Calculated properties

- short-circuited metal-insulator-metal stack (metal: Pt(111), insulator: wurtzite Al₀.₆₇Sc₀.₃₃N(0001)), 8 cation planes thick, ordered alloy with zigzag chains of the rarer cation, fcc Pt strained to fit the film, abrupt single-domain model, with Al in place of all the outermost cations at its top interface, polarized away from the top interface: TASK on r2SCAN+rVV10 geometries (remark: the same calculation in HSE06 missed its lab check) Schottky barrier for electrons Φ_Bn (P away from the contact) 2.47 eV, Φ_n (P pointing toward the interface) 2.69 eV, hole SBH at the interface on the tail side of the polarization vector 1.48 eV, Φ_p (P pointing toward the interface) 1.26 eV
- a shorted capacitor of polar (Pca21) Hf0.5Zr0.5O2 (001) between Ti-ended TiN(111) electrodes, 8 cation planes thick, ordered alloy, rock-salt TiN strained to fit the film, abrupt single-domain model, polarization counted from cubic fluorite, with 1/2 N added for each outermost cation at its top interface, polarized toward the top interface: PBEsol with a finer k-mesh on r2SCAN+rVV10 geometries (remark: the same calculation in HSE06 missed its lab check; a band edge is near the Fermi level in r2SCAN+rVV10, so carriers may spill into the film) Schottky barrier for electrons Φ_Bn (P away from the contact) 0.67 eV, Φ_n (P pointing toward the interface) 0.30 eV, hole SBH at the interface on the tail side of the polarization vector 3.34 eV, Φ_p (P pointing toward the interface) 3.71 eV
- CoAl(110)/w-GaN(0001)/CoAl(110) heterostructure under short-circuit boundary conditions, film thickness 8 cation planes, CsCl-structured CoAl strained in-plane to match the film, atomically sharp interfaces, single-domain state: LDA on r2SCAN+rVV10 geometries (remark: the same calculation in HSE06 missed its lab check; sensitive to spin; in GaN, electron barriers came out too high and hole barriers too low) Schottky barrier for electrons Φ_Bn (P away from the contact) 0.43 eV, Φ_n (P pointing toward the interface) 1.17 eV, hole SBH at the interface on the tail side of the polarization vector 1.52 eV, Φ_p (P pointing toward the interface) 0.78 eV
- a shorted capacitor of tetragonal (P4mm) PbTiO3 (001) between SrO-ended SrMoO3(001) electrodes, 17 cation planes thick, ending in TiO2, cubic perovskite SrMoO3 strained to fit the film, abrupt single-domain model: LDA on r2SCAN+rVV10 geometries (remark: the same calculation in HSE06 missed its lab check; sensitive to the k-mesh; carriers spilled into the film in r2SCAN+rVV10, so barriers and fields reflect a pinned band edge, not the interface) Schottky barrier for electrons Φ_Bn (P away from the contact) 0.40 eV, Φ_n (P pointing toward the interface) -0.54 eV, hole SBH at the interface on the tail side of the polarization vector 1.15 eV, Φ_p (P pointing toward the interface) 2.10 eV